{"compound": "amorphous InGaZnO4 (cooled at 270 K/ps)", "system": "O atom (bonded to 1 In, 1 Ga and 1 Zn at 1.80 to 2.22 Å), defect-free, quenched sample 8", "method": "LAK on r²SCAN geometries", "remark": "such values missed their lab check; a learned potential made the glass", "¹⁷O NMR quadrupolar coupling parameter C_Q [MHz]": 4.98}